Relaxed structures from a DFT study of these cases:
- a 2-atom Co cluster on α-cristobalite SiO2(101) with 4.9 single silanols per nm²
- a single Co adatom on α-cristobalite SiO2(101) with 4.9 single silanols per nm²
- a 3-atom Co cluster on α-cristobalite SiO2(101) with 4.9 single silanols per nm²
- a 4-atom Co cluster on α-cristobalite SiO2(101) with 4.9 single silanols per nm²
- a 5-atom Co cluster on α-cristobalite SiO2(101) with 4.9 single silanols per nm²
- a 6-atom Co cluster on α-cristobalite SiO2(101) with 4.9 single silanols per nm²

They can include metastable forms and reference structures, such as a clean host or a free molecule. Learned potentials proposed many of the starting structures, and made any amorphous part.

A slab (Co4H16O64Si32, net moment 8 μB), relaxed in rev-vdW-DF2 with the first 40 atoms held:
116
Lattice="12.8567 0 0 -2.0524 12.6918 0 0 0 26.8" pbc="T T F"
H 7.08 2.814 2
H 3.353 5.987 2
H -0.375 9.16 2
H 8.755 12.333 2
H 1.73 0.184 2.474
H 10.859 3.357 2.474
H 7.132 6.53 2.474
H 3.405 9.703 2.474
O 5.86 1.102 3.332
O 2.133 4.275 3.332
O 11.262 7.448 3.332
O 7.535 10.621 3.332
Si 6.589 2.542 3.355
Si 2.862 5.715 3.355
Si -0.866 8.888 3.355
Si 8.264 12.061 3.355
Si 2.254 0.294 3.843
O 9.267 0.518 3.774
Si 11.383 3.467 3.843
O 5.539 3.691 3.774
Si 7.656 6.64 3.843
O 1.812 6.864 3.774
Si 3.929 9.813 3.843
O 10.941 10.037 3.774
O 0 2.816 3.898
O 9.129 5.989 3.898
O 5.402 9.162 3.898
O 1.675 12.335 3.898
Si 5.232 0.017 4.345
O 2.383 1.84 4.29
Si 1.505 3.19 4.345
O 11.512 5.013 4.29
Si 10.634 6.363 4.345
O 7.785 8.186 4.29
Si 6.907 9.536 4.345
O 4.058 11.359 4.29
O 7.806 2.578 4.414
O 4.078 5.75 4.414
O 0.351 8.923 4.414
O 9.48 12.096 4.414
Si 9.103 1.713 4.872
O 10.414 2.672 4.889
Si 5.38 4.888 4.871
O 6.687 5.852 4.889
Si 1.651 8.059 4.87
O 2.958 9.024 4.891
Si 10.781 11.234 4.861
O -0.766 12.192 4.893
O 5.235 0.687 5.825
O 1.546 3.837 5.835
O 10.643 7.006 5.842
O 6.942 10.186 5.835
O 8.885 1.11 6.367
O 5.19 4.309 6.376
O 1.445 7.472 6.372
O 10.598 10.612 6.358
Si 4.606 0.487 7.303
O 0.019 2.269 7.303
Si 0.886 3.645 7.303
Si 10.033 6.793 7.331
O 5.491 8.514 7.269
Si 6.271 9.941 7.288
O 1.805 11.725 7.328
O 9.259 5.365 7.374
O -0.105 4.894 7.612
O 5.24 11.149 7.625
O 3.561 1.669 7.664
O 9.03 8.038 7.674
Si 9.438 1.303 7.893
Si 5.726 4.51 7.907
Si 1.995 7.668 7.896
Si -1.702 10.924 7.852
O 10.909 0.63 8.049
O 7.193 3.848 8.101
O 3.463 7.01 8.079
O -0.257 10.227 8.114
O -1.539 12.503 8.126
O 2.17 9.254 8.238
O 9.6 2.876 8.255
O 5.895 6.087 8.281
O 5.811 0.531 8.392
Si 12.43 1.127 8.371
O 2.04 3.648 8.448
Si 8.731 4.242 8.446
O 11.221 6.879 8.438
Si 4.998 7.434 8.392
O 7.431 9.971 8.434
Si 1.297 10.603 8.378
Si 3.375 2.795 8.849
Si -0.337 5.974 8.812
Si 8.78 9.159 8.82
Si 5.029 12.29 8.775
O 8.411 0.526 8.899
O 4.666 3.781 8.892
O 0.961 6.954 8.923
O 10.047 10.249 8.892
O -0.196 1.718 9.872
O 5.148 8.119 9.876
O 1.529 11.199 9.926
O 8.847 4.802 9.969
O -0.715 5.234 10.221
H 2.466 11.375 10.186
O 4.557 11.57 10.179
O 3.251 2.135 10.325
H 9.744 4.935 10.328
O 8.583 8.569 10.322
H -0.25 4.41 10.447
H 5.92 7.851 10.403
H 4.992 10.735 10.426
H -0.087 1.005 10.577
H 2.435 1.655 10.565
Co 10.552 10.758 10.833
H 9.371 8.584 10.924
Co 0.063 11.216 11.293
Co -1.111 9.656 12.222
Co -1.577 12.201 12.261

A slab (Co5H16O64Si32, net moment 11 μB), relaxed in r2SCAN+rVV10 with the first 40 atoms held:
117
Lattice="12.8567 0 0 -2.0524 12.6918 0 0 0 26.8" pbc="T T F"
H 7.08 2.814 2
H 3.353 5.987 2
H -0.375 9.16 2
H 8.755 12.333 2
H 1.73 0.184 2.474
H 10.859 3.357 2.474
H 7.132 6.53 2.474
H 3.405 9.703 2.474
O 5.86 1.102 3.332
O 2.133 4.275 3.332
O 11.262 7.448 3.332
O 7.535 10.621 3.332
Si 6.589 2.542 3.355
Si 2.862 5.715 3.355
Si -0.866 8.888 3.355
Si 8.264 12.061 3.355
Si 2.254 0.294 3.843
O 9.267 0.518 3.774
Si 11.383 3.467 3.843
O 5.539 3.691 3.774
Si 7.656 6.64 3.843
O 1.812 6.864 3.774
Si 3.929 9.813 3.843
O 10.941 10.037 3.774
O 0 2.816 3.898
O 9.129 5.989 3.898
O 5.402 9.162 3.898
O 1.675 12.335 3.898
Si 5.232 0.017 4.345
O 2.383 1.84 4.29
Si 1.505 3.19 4.345
O 11.512 5.013 4.29
Si 10.634 6.363 4.345
O 7.785 8.186 4.29
Si 6.907 9.536 4.345
O 4.058 11.359 4.29
O 7.806 2.578 4.414
O 4.078 5.75 4.414
O 0.351 8.923 4.414
O 9.48 12.096 4.414
Si 5.377 4.893 4.841
Si 1.653 8.064 4.847
Si 9.098 1.719 4.851
O 10.408 2.666 4.866
O 6.681 5.846 4.862
O 2.95 9.024 4.862
Si 10.782 11.238 4.857
O -0.776 12.197 4.862
O 5.224 0.673 5.819
O 1.555 3.804 5.836
O 10.655 6.964 5.846
O 6.946 10.191 5.816
O 8.838 1.164 6.346
O 5.157 4.306 6.32
O 1.483 7.463 6.337
O 10.634 10.664 6.362
O 5.508 8.506 7.207
Si 4.589 0.468 7.283
O 0.029 2.222 7.274
Si 0.903 3.591 7.29
O 9.253 5.314 7.338
Si 10.038 6.73 7.317
Si 6.282 9.924 7.256
O 1.75 11.738 7.288
O -0.095 4.827 7.588
O 5.249 11.114 7.6
O 3.589 1.663 7.666
O 9.026 7.94 7.66
Si 5.683 4.521 7.83
Si 9.353 1.313 7.87
Si 2.002 7.695 7.852
Si 11.084 10.889 7.906
O 10.83 0.675 7.973
O 7.136 3.832 7.994
O 3.468 7.08 8.1
O 5.875 6.087 8.18
O 2.111 9.275 8.164
O -0.291 10.302 8.186
O -1.69 12.469 8.247
Si 12.337 1.115 8.306
O 9.492 2.858 8.333
Si 5.021 7.446 8.339
O 5.787 0.454 8.363
Si 8.648 4.239 8.382
O 11.215 6.747 8.43
O 7.441 9.933 8.382
Si 1.27 10.628 8.352
O 2.016 3.55 8.452
Si 5.007 12.239 8.74
Si 3.398 2.778 8.848
O 4.623 3.835 8.816
Si -0.285 5.926 8.757
O 0.954 6.962 8.84
Si 8.768 9.095 8.767
O 10.033 10.094 8.832
O 8.361 0.5 8.856
O 12.446 1.73 9.839
O 8.768 4.947 9.842
O 5.242 8.104 9.809
O 1.593 11.19 9.875
H 12.393 2.687 9.986
O -0.419 5.078 10.141
H 2.532 11.296 10.125
O 4.565 11.521 10.137
H 6.144 8.07 10.158
O 8.397 8.431 10.205
O 3.4 2.185 10.326
H 5.019 10.718 10.41
H 8.944 7.707 10.523
H 8.553 4.425 10.618
H 2.74 1.561 10.72
H -0.081 5.457 10.955
Co 0.54 0.578 11.263
Co 0.302 11.723 11.292
Co -1.698 11.195 12.196
Co 1.993 0.497 12.967
Co 0.236 10.975 13.441

A slab (Co5H16O64Si32, net moment 11 μB), relaxed in r2SCAN+rVV10 with the first 40 atoms held:
117
Lattice="12.8567 0 0 -2.0524 12.6918 0 0 0 26.8" pbc="T T F"
H 7.08 2.814 2
H 3.353 5.987 2
H -0.375 9.16 2
H 8.755 12.333 2
H 1.73 0.184 2.474
H 10.859 3.357 2.474
H 7.132 6.53 2.474
H 3.405 9.703 2.474
O 5.86 1.102 3.332
O 2.133 4.275 3.332
O 11.262 7.448 3.332
O 7.535 10.621 3.332
Si 6.589 2.542 3.355
Si 2.862 5.715 3.355
Si -0.866 8.888 3.355
Si 8.264 12.061 3.355
Si 2.254 0.294 3.843
O 9.267 0.518 3.774
Si 11.383 3.467 3.843
O 5.539 3.691 3.774
Si 7.656 6.64 3.843
O 1.812 6.864 3.774
Si 3.929 9.813 3.843
O 10.941 10.037 3.774
O 0 2.816 3.898
O 9.129 5.989 3.898
O 5.402 9.162 3.898
O 1.675 12.335 3.898
Si 5.232 0.017 4.345
O 2.383 1.84 4.29
Si 1.505 3.19 4.345
O 11.512 5.013 4.29
Si 10.634 6.363 4.345
O 7.785 8.186 4.29
Si 6.907 9.536 4.345
O 4.058 11.359 4.29
O 7.806 2.578 4.414
O 4.078 5.75 4.414
O 0.351 8.923 4.414
O 9.48 12.096 4.414
Si 9.098 1.715 4.846
O 10.404 2.67 4.866
Si 5.38 4.892 4.852
O 6.682 5.847 4.864
Si 1.653 8.068 4.855
O 2.955 9.02 4.862
Si 10.779 11.241 4.856
O -0.773 12.193 4.86
O 5.296 0.676 5.809
O 1.496 3.796 5.844
O 10.64 6.992 5.831
O 6.941 10.182 5.82
O 8.834 1.112 6.316
O 5.201 4.318 6.353
O 1.479 7.525 6.37
O 10.602 10.689 6.364
Si 4.635 0.398 7.241
O 5.569 8.465 7.237
O 1.801 11.674 7.182
Si 0.895 3.564 7.324
O 9.289 5.327 7.347
Si 10.027 6.765 7.3
Si 6.298 9.909 7.268
O 0.088 2.175 7.388
O 3.603 1.593 7.574
O 5.242 11.077 7.622
O -0.08 4.807 7.687
O 9 7.952 7.663
Si 9.401 1.259 7.822
O 10.866 0.607 7.898
Si 5.721 4.497 7.877
Si 2.007 7.74 7.89
Si -1.755 10.9 7.894
O 7.193 3.869 8.082
O 3.473 7.112 8.097
O -0.274 10.286 8.094
O 9.547 2.821 8.214
O 5.832 6.052 8.287
O 2.11 9.3 8.295
Si 1.264 10.674 8.345
O -1.649 12.449 8.323
O 5.785 0.413 8.373
Si 12.324 1.082 8.428
O 2.114 3.577 8.391
Si 8.744 4.205 8.372
O 11.23 6.82 8.381
Si 5.022 7.446 8.378
O 7.465 9.959 8.385
Si 3.428 2.714 8.724
O 8.381 0.495 8.822
O 4.702 3.688 8.839
Si -0.298 5.991 8.759
Si 8.787 9.119 8.774
O 10.08 10.077 8.843
Si 5.034 12.221 8.752
O 0.977 6.958 8.866
O 5.228 8.136 9.836
O 1.462 11.447 9.774
O 12.138 1.659 9.905
O 9.039 4.823 9.861
H 3.268 0.883 10.056
O 3.252 1.855 10.128
H 6.106 8.055 10.229
O 8.419 8.479 10.224
H 2.331 11.35 10.189
O 4.654 11.542 10.179
O -0.564 5.365 10.264
H 11.392 5.03 10.398
H 5.078 10.711 10.414
H -0.045 2.006 10.547
H 8.738 4.306 10.612
H 9.081 7.959 10.684
Co 0.794 4.371 11.468
Co 2.26 2.603 11.673
Co 0.504 2.703 13.01
Co 2.482 4.34 13.052
Co 2.456 2.386 14.114

A slab (Co5H16O64Si32, net moment 11 μB), relaxed in r2SCAN+rVV10 with the first 40 atoms held:
117
Lattice="12.8567 0 0 -2.0524 12.6918 0 0 0 26.8" pbc="T T F"
H 7.08 2.814 2
H 3.353 5.987 2
H -0.375 9.16 2
H 8.755 12.333 2
H 1.73 0.184 2.474
H 10.859 3.357 2.474
H 7.132 6.53 2.474
H 3.405 9.703 2.474
O 5.86 1.102 3.332
O 2.133 4.275 3.332
O 11.262 7.448 3.332
O 7.535 10.621 3.332
Si 6.589 2.542 3.355
Si 2.862 5.715 3.355
Si -0.866 8.888 3.355
Si 8.264 12.061 3.355
Si 2.254 0.294 3.843
O 9.267 0.518 3.774
Si 11.383 3.467 3.843
O 5.539 3.691 3.774
Si 7.656 6.64 3.843
O 1.812 6.864 3.774
Si 3.929 9.813 3.843
O 10.941 10.037 3.774
O 0 2.816 3.898
O 9.129 5.989 3.898
O 5.402 9.162 3.898
O 1.675 12.335 3.898
Si 5.232 0.017 4.345
O 2.383 1.84 4.29
Si 1.505 3.19 4.345
O 11.512 5.013 4.29
Si 10.634 6.363 4.345
O 7.785 8.186 4.29
Si 6.907 9.536 4.345
O 4.058 11.359 4.29
O 7.806 2.578 4.414
O 4.078 5.75 4.414
O 0.351 8.923 4.414
O 9.48 12.096 4.414
Si 9.106 1.718 4.846
Si 5.382 4.893 4.848
Si 10.779 11.238 4.846
O 10.404 2.677 4.864
O 6.678 5.855 4.863
Si 1.643 8.064 4.851
O 2.954 9.012 4.865
O -0.774 12.193 4.862
O 5.232 0.627 5.847
O 1.55 3.828 5.824
O 10.626 7.021 5.819
O 6.968 10.155 5.833
O 8.918 1.118 6.335
O 5.241 4.302 6.342
O 1.394 7.492 6.341
O 10.571 10.654 6.329
O 0.106 2.149 7.222
Si 4.623 0.38 7.323
Si 0.9 3.558 7.272
O 9.24 5.373 7.296
Si 10.011 6.802 7.292
O 5.424 8.584 7.255
Si 6.313 9.942 7.284
O 1.814 11.643 7.34
O -0.127 4.755 7.617
O 5.323 11.182 7.584
O 3.614 1.579 7.715
O 8.995 7.979 7.696
Si 9.461 1.334 7.844
Si 11.1 10.852 7.844
Si 5.719 4.547 7.87
Si 1.922 7.651 7.86
O 3.398 7 7.96
O -0.305 10.167 8.006
O 10.921 0.696 8.055
O 7.188 3.931 8.147
O 9.592 2.909 8.171
O 5.827 6.134 8.177
O -1.575 12.419 8.204
Si 12.466 1.077 8.334
Si 8.744 4.261 8.349
Si 4.907 7.444 8.264
O 2.077 9.2 8.292
O 5.813 0.393 8.426
O 2.053 3.551 8.402
O 11.215 6.794 8.364
O 7.423 9.887 8.446
Si 1.207 10.567 8.396
Si -0.366 5.889 8.746
O 8.417 0.611 8.848
Si 3.413 2.766 8.804
O 4.654 3.799 8.806
O 10.033 10.16 8.82
Si 5.12 12.276 8.752
O 0.935 6.843 8.853
Si 8.802 9.114 8.856
O -0.22 1.74 9.812
O 5.054 8.031 9.808
O 9.031 4.812 9.885
O 1.212 11.158 9.899
H 4.919 8.973 9.987
H 9.968 4.966 10.118
O -0.807 5.177 10.147
O 4.939 11.442 10.145
H 1.989 11.601 10.246
H 0.591 1.532 10.287
O 3.24 2.126 10.282
O 8.763 8.547 10.349
H -0.36 4.361 10.398
H 8.136 7.871 10.697
H 5.379 11.761 10.935
H 3.686 2.605 10.998
Co 7.627 5.481 11.207
Co 5.817 6.891 11.273
Co 5.48 4.726 12.036
Co 6.844 6.349 13.176
Co 4.567 6.404 13.264

A slab (Co5H16O64Si32, net moment 11 μB), relaxed in r2SCAN+rVV10 with the first 40 atoms held:
117
Lattice="12.8567 0 0 -2.0524 12.6918 0 0 0 26.8" pbc="T T F"
H 7.08 2.814 2
H 3.353 5.987 2
H -0.375 9.16 2
H 8.755 12.333 2
H 1.73 0.184 2.474
H 10.859 3.357 2.474
H 7.132 6.53 2.474
H 3.405 9.703 2.474
O 5.86 1.102 3.332
O 2.133 4.275 3.332
O 11.262 7.448 3.332
O 7.535 10.621 3.332
Si 6.589 2.542 3.355
Si 2.862 5.715 3.355
Si -0.866 8.888 3.355
Si 8.264 12.061 3.355
Si 2.254 0.294 3.843
O 9.267 0.518 3.774
Si 11.383 3.467 3.843
O 5.539 3.691 3.774
Si 7.656 6.64 3.843
O 1.812 6.864 3.774
Si 3.929 9.813 3.843
O 10.941 10.037 3.774
O 0 2.816 3.898
O 9.129 5.989 3.898
O 5.402 9.162 3.898
O 1.675 12.335 3.898
Si 5.232 0.017 4.345
O 2.383 1.84 4.29
Si 1.505 3.19 4.345
O 11.512 5.013 4.29
Si 10.634 6.363 4.345
O 7.785 8.186 4.29
Si 6.907 9.536 4.345
O 4.058 11.359 4.29
O 7.806 2.578 4.414
O 4.078 5.75 4.414
O 0.351 8.923 4.414
O 9.48 12.096 4.414
Si 9.108 1.723 4.846
Si 5.373 4.887 4.849
Si 1.652 8.069 4.846
Si 10.78 11.236 4.848
O 10.406 2.682 4.861
O 6.68 5.841 4.866
O 2.956 9.019 4.864
O -0.776 12.193 4.861
O 5.295 0.639 5.828
O 1.527 3.856 5.815
O 10.679 6.944 5.855
O 6.91 10.138 5.85
O 8.943 1.154 6.346
O 5.156 4.27 6.327
O 10.611 10.611 6.327
O 1.46 7.513 6.352
O 0.146 2.127 7.2
Si 4.664 0.376 7.282
Si 0.918 3.543 7.272
Si 10.073 6.714 7.327
O 5.589 8.43 7.349
Si 6.346 9.864 7.339
O 1.815 11.658 7.271
O 9.252 5.319 7.375
O 3.638 1.562 7.636
O -0.127 4.704 7.71
O 9.068 7.912 7.694
O 5.288 11.011 7.772
Si 10.699 11.193 7.839
Si 9.092 1.683 7.871
Si 5.232 4.799 7.855
Si 1.594 8.05 7.872
O 9.813 12.535 7.904
O 8.187 3.013 8.046
O 4.362 6.154 7.987
O 0.737 9.396 8.084
O 6.749 5.191 8.233
O -0.649 11.588 8.246
Si 12.085 1.388 8.327
O 10.601 2.045 8.281
O 3.108 8.385 8.298
O 5.851 0.373 8.383
O 2.11 3.573 8.353
Si 8.224 4.578 8.377
O 11.248 6.693 8.444
Si 4.572 7.707 8.379
O 7.552 9.907 8.408
Si 0.836 10.977 8.377
O 8.492 0.493 8.793
Si 3.382 2.674 8.786
Si -0.262 5.882 8.792
O 1.005 6.881 8.83
Si 8.863 9.057 8.816
O 10.131 10.062 8.843
Si 5.12 12.243 8.801
O 4.673 3.657 8.854
O 0.03 1.597 9.717
O 8.692 4.786 9.946
O 5.223 7.914 9.851
O 1.439 11.244 9.865
O 3.082 1.942 10.201
O 8.7 8.266 10.225
O -0.342 5.245 10.318
H 8.755 5.69 10.287
H 1.229 12.096 10.265
H 2.13 1.852 10.371
O 5.061 11.817 10.373
H 12.34 1.547 10.57
H 4.717 7.664 10.625
H 4.211 11.574 10.753
H 0.265 5.652 10.948
H 8.446 8.78 10.996
Co 8.731 0.784 11.214
Co 9.162 3.14 11.211
Co 11.475 3.665 11.282
Co 8.754 12.374 11.56
Co 10.659 1.794 12.189

A slab (Co5H16O64Si32, net moment 11 μB), relaxed in r2SCAN+rVV10 with the first 40 atoms held:
117
Lattice="12.8567 0 0 -2.0524 12.6918 0 0 0 26.8" pbc="T T F"
H 7.08 2.814 2
H 3.353 5.987 2
H -0.375 9.16 2
H 8.755 12.333 2
H 1.73 0.184 2.474
H 10.859 3.357 2.474
H 7.132 6.53 2.474
H 3.405 9.703 2.474
O 5.86 1.102 3.332
O 2.133 4.275 3.332
O 11.262 7.448 3.332
O 7.535 10.621 3.332
Si 6.589 2.542 3.355
Si 2.862 5.715 3.355
Si -0.866 8.888 3.355
Si 8.264 12.061 3.355
Si 2.254 0.294 3.843
O 9.267 0.518 3.774
Si 11.383 3.467 3.843
O 5.539 3.691 3.774
Si 7.656 6.64 3.843
O 1.812 6.864 3.774
Si 3.929 9.813 3.843
O 10.941 10.037 3.774
O 0 2.816 3.898
O 9.129 5.989 3.898
O 5.402 9.162 3.898
O 1.675 12.335 3.898
Si 5.232 0.017 4.345
O 2.383 1.84 4.29
Si 1.505 3.19 4.345
O 11.512 5.013 4.29
Si 10.634 6.363 4.345
O 7.785 8.186 4.29
Si 6.907 9.536 4.345
O 4.058 11.359 4.29
O 7.806 2.578 4.414
O 4.078 5.75 4.414
O 0.351 8.923 4.414
O 9.48 12.096 4.414
Si 5.381 4.895 4.845
Si 1.65 8.061 4.848
Si 9.101 1.717 4.852
O 10.407 2.67 4.865
O 6.679 5.853 4.862
O 2.948 9.024 4.864
Si 10.782 11.237 4.859
O -0.774 12.195 4.862
O 5.204 0.655 5.833
O 1.539 3.841 5.82
O 10.648 7.011 5.823
O 6.932 10.193 5.816
O 8.864 1.139 6.34
O 5.22 4.314 6.343
O 1.469 7.435 6.326
O 10.634 10.655 6.36
O 0.051 2.207 7.212
O 5.42 8.581 7.221
Si 4.579 0.477 7.306
Si 0.842 3.613 7.254
O 9.227 5.364 7.275
Si 9.997 6.789 7.28
Si 6.244 9.973 7.252
O 1.722 11.765 7.37
O -0.16 4.835 7.576
O 8.981 7.999 7.616
O 5.245 11.201 7.572
O 3.591 1.702 7.673
Si 9.392 1.342 7.859
Si 5.725 4.592 7.856
Si 1.952 7.669 7.853
Si 11.068 10.91 7.906
O 10.855 0.694 8.015
O 7.168 3.946 8.146
O 3.427 7.077 8.122
O 2.064 9.257 8.13
O 9.534 2.908 8.218
O 5.853 6.166 8.17
O -0.323 10.289 8.216
O -1.672 12.485 8.214
Si 12.375 1.152 8.331
Si 4.966 7.503 8.348
O 5.773 0.508 8.394
O 1.999 3.641 8.393
Si 8.726 4.294 8.392
O 11.169 6.823 8.396
O 7.394 9.969 8.386
Si 1.238 10.608 8.388
Si 3.373 2.891 8.747
Si -0.38 5.936 8.748
Si 5.021 12.304 8.738
O 4.638 3.881 8.822
O 0.903 6.923 8.83
Si 8.731 9.133 8.751
O 9.993 10.137 8.832
O 8.362 0.576 8.852
O -0.304 1.948 9.732
O 5.189 8.148 9.824
O 8.958 4.915 9.873
O 1.595 11.071 9.937
H 2.543 11.176 10.145
O 4.6 11.562 10.131
H 9.865 4.887 10.209
O -0.729 5.205 10.155
H 6.09 8.101 10.172
O 8.363 8.448 10.179
O 3.152 2.315 10.275
H -0.326 4.349 10.349
H 5.094 10.783 10.405
H 8.908 7.727 10.505
H 12.48 1.457 10.614
H 3.923 2.156 10.832
Co 1.665 1.355 11.308
Co 0.32 11.84 11.323
Co -1.717 12.377 12.149
Co 0.227 1.743 13.104
Co 2.221 0.502 13.339

A slab (Co5H16O64Si32, net moment 11 μB), relaxed in r2SCAN+rVV10 with the first 40 atoms held:
117
Lattice="12.8567 0 0 -2.0524 12.6918 0 0 0 26.8" pbc="T T F"
H 7.08 2.814 2
H 3.353 5.987 2
H -0.375 9.16 2
H 8.755 12.333 2
H 1.73 0.184 2.474
H 10.859 3.357 2.474
H 7.132 6.53 2.474
H 3.405 9.703 2.474
O 5.86 1.102 3.332
O 2.133 4.275 3.332
O 11.262 7.448 3.332
O 7.535 10.621 3.332
Si 6.589 2.542 3.355
Si 2.862 5.715 3.355
Si -0.866 8.888 3.355
Si 8.264 12.061 3.355
Si 2.254 0.294 3.843
O 9.267 0.518 3.774
Si 11.383 3.467 3.843
O 5.539 3.691 3.774
Si 7.656 6.64 3.843
O 1.812 6.864 3.774
Si 3.929 9.813 3.843
O 10.941 10.037 3.774
O 0 2.816 3.898
O 9.129 5.989 3.898
O 5.402 9.162 3.898
O 1.675 12.335 3.898
Si 5.232 0.017 4.345
O 2.383 1.84 4.29
Si 1.505 3.19 4.345
O 11.512 5.013 4.29
Si 10.634 6.363 4.345
O 7.785 8.186 4.29
Si 6.907 9.536 4.345
O 4.058 11.359 4.29
O 7.806 2.578 4.414
O 4.078 5.75 4.414
O 0.351 8.923 4.414
O 9.48 12.096 4.414
O 2.939 9.016 4.847
Si 10.782 11.243 4.836
Si 9.103 1.717 4.851
O 10.408 2.671 4.867
Si 5.369 4.892 4.851
O 6.674 5.848 4.863
Si 1.638 8.048 4.859
O -0.771 12.194 4.866
O 5.311 0.715 5.798
O 1.484 3.858 5.825
O 10.645 6.941 5.848
O 7.032 10.207 5.822
O 8.922 1.107 6.343
O 5.143 4.299 6.338
O 1.424 7.436 6.344
O 10.608 10.666 6.335
O 8.978 5.268 7.094
O 0.202 2.104 7.23
Si 9.875 6.611 7.222
O 3.857 7.147 7.226
Si 4.744 0.519 7.284
Si 0.878 3.587 7.299
O 1.879 11.827 7.306
O 6.06 8.47 7.449
Si 6.6 9.966 7.356
Si 2.382 7.698 7.64
O 8.979 7.923 7.565
O 3.746 1.713 7.671
Si 9.489 1.329 7.844
Si 5.71 4.459 7.843
O -0.178 4.697 7.786
O 2.455 9.336 7.767
O -0.074 10.222 7.827
Si -1.566 10.827 7.787
O 5.495 11.075 7.754
O 10.965 0.694 8.009
O 7.101 3.653 7.979
Si 1.471 10.528 8.141
O 9.586 2.905 8.181
O 6.004 5.998 8.224
Si 5.148 7.369 8.167
O 5.956 0.462 8.345
Si 12.504 1.046 8.317
Si 8.597 4.189 8.26
O -1.537 12.371 8.264
O 2.064 3.58 8.395
O 7.822 10.071 8.441
O 10.881 6.429 8.454
Si 9.051 9.051 8.712
Si 3.411 2.82 8.803
O 10.411 9.915 8.794
Si 5.179 12.274 8.794
O 8.513 0.56 8.888
O 4.651 3.843 8.899
Si -0.719 5.572 9.091
O 2.058 7.067 9.054
O 8.684 4.873 9.73
O 4.762 7.909 9.652
O -0.263 1.721 9.808
O 1.587 10.828 9.784
H 11.691 3.461 10.012
H 3.894 7.598 9.954
O 11.398 4.387 10.1
H 9.556 4.726 10.139
Co 0.577 7.082 10.139
H 2.478 11.043 10.111
H 0.615 1.786 10.206
O 3.072 2.132 10.239
O 9.157 8.295 10.183
O 4.708 11.642 10.225
H 8.693 7.452 10.28
H 5.191 10.876 10.549
Co 11.389 8.075 10.563
H 3.795 1.85 10.802
Co 0.439 9.428 10.791
Co -0.564 5.818 11.555
Co -0.171 7.82 12.394

A slab (Co5H16O64Si32, net moment 11 μB), relaxed in PBEsol with the first 40 atoms held:
117
Lattice="12.8567 0 0 -2.0524 12.6918 0 0 0 26.8" pbc="T T F"
H 7.08 2.814 2
H 3.353 5.987 2
H -0.375 9.16 2
H 8.755 12.333 2
H 1.73 0.184 2.474
H 10.859 3.357 2.474
H 7.132 6.53 2.474
H 3.405 9.703 2.474
O 5.86 1.102 3.332
O 2.133 4.275 3.332
O 11.262 7.448 3.332
O 7.535 10.621 3.332
Si 6.589 2.542 3.355
Si 2.862 5.715 3.355
Si -0.866 8.888 3.355
Si 8.264 12.061 3.355
Si 2.254 0.294 3.843
O 9.267 0.518 3.774
Si 11.383 3.467 3.843
O 5.539 3.691 3.774
Si 7.656 6.64 3.843
O 1.812 6.864 3.774
Si 3.929 9.813 3.843
O 10.941 10.037 3.774
O 0 2.816 3.898
O 9.129 5.989 3.898
O 5.402 9.162 3.898
O 1.675 12.335 3.898
Si 5.232 0.017 4.345
O 2.383 1.84 4.29
Si 1.505 3.19 4.345
O 11.512 5.013 4.29
Si 10.634 6.363 4.345
O 7.785 8.186 4.29
Si 6.907 9.536 4.345
O 4.058 11.359 4.29
O 7.806 2.578 4.414
O 4.078 5.75 4.414
O 0.351 8.923 4.414
O 9.48 12.096 4.414
Si 9.106 1.718 4.869
O 10.412 2.677 4.879
Si 5.375 4.885 4.862
O 6.686 5.842 4.882
Si 1.655 8.071 4.86
O 2.965 9.019 4.88
Si 10.782 11.236 4.861
O -0.769 12.195 4.877
O 5.306 0.654 5.827
O 1.523 3.854 5.824
O 10.674 6.936 5.867
O 6.932 10.129 5.859
O 8.921 1.17 6.39
O 5.152 4.274 6.35
O 1.458 7.556 6.389
O 10.61 10.631 6.355
Si 4.697 0.394 7.296
O 0.192 2.114 7.268
Si 0.941 3.548 7.301
O 1.865 11.658 7.305
Si 10.101 6.719 7.361
O 5.644 8.436 7.426
Si 6.387 9.883 7.365
O 9.303 5.306 7.461
O 3.653 1.577 7.646
O -0.109 4.711 7.747
O 9.08 7.912 7.731
O 5.337 11.058 7.753
Si 9.101 1.695 7.927
Si 5.243 4.805 7.886
Si 1.632 8.083 7.919
Si 10.731 11.205 7.878
O 4.368 6.163 8.029
O 9.829 12.54 7.997
O 8.182 3.019 8.131
O 0.778 9.425 8.204
O 10.624 2.07 8.284
O 6.765 5.215 8.255
O 3.153 8.422 8.337
O -0.613 11.621 8.267
O 5.899 0.433 8.384
Si 12.105 1.404 8.403
O 2.15 3.617 8.372
Si 4.609 7.713 8.446
O 7.605 9.954 8.432
Si 0.88 11.022 8.442
Si 8.237 4.593 8.452
O 11.306 6.751 8.455
Si 3.398 2.678 8.812
Si -0.218 5.91 8.818
Si 5.126 12.241 8.844
O 8.518 0.505 8.902
O 4.702 3.657 8.905
O 1.068 6.891 8.877
Si 8.9 9.07 8.852
O 10.196 10.051 8.887
O 0.038 1.651 9.807
O 5.239 7.892 9.938
O 1.468 11.371 9.928
O 8.648 4.836 10.044
O 3.038 1.92 10.212
H 1.278 12.277 10.247
H 2.059 1.855 10.326
O 8.717 8.286 10.272
O -0.321 5.29 10.36
H 8.658 5.762 10.366
O 4.952 11.713 10.369
H 4.046 11.489 10.643
H 12.321 1.609 10.66
H 4.697 7.641 10.7
Co 9.116 1.026 11.022
H 0.165 5.799 11.037
H 8.428 8.812 11.035
Co 9.293 3.261 11.247
Co 11.489 3.777 11.245
Co 10.901 0.049 11.751
Co 10.81 2.084 12.352
